formula & space group & system & theory & remark & formation energy E$_f$ [eV] \\
\hline
Pd$_3$NiSi$_4$ & Pm, No. 6 & V$_{Pd}^{0}$ center (site 3 of 3), 32-atom cell, μ$_i$ = μ$_i$(pure element) & DFT-HSE06 & doubtful: it includes the strain energy of another functional's geometry & 2.40 \\